[DFT-HSE06] Au5 Ti3(110) slab in P4/mmm, 12.0 Å film: density of states within about 0.2 eV of the Fermi energy = 0.395 states/eV per atom, DOS spin polarization near EF = -2.54 %, largest single-site spin moment (m_max) = 1.417 μ_B
[r2SCAN+SOC] Ag1 Cu1(100) slab in P4/nmm, 8.5 Å film: density of states within about 0.2 eV of the Fermi energy = 0.296 states/eV per atom
[DFT-HSE06] Al3 Ti2(100) slab in I4/mmm, 4.2 Å film: density of states within about 0.2 eV of the Fermi energy = 0.677 states/eV per atom
[optPBE-vdW] Ir2 Mg1 Ti2, film, in (101) orientation,, about 11 Å thick (on the ordered crystal's own axes), with Ru for the outermost Ir: density of states within about 0.2 eV of the Fermi energy = 0.726 states/eV per atom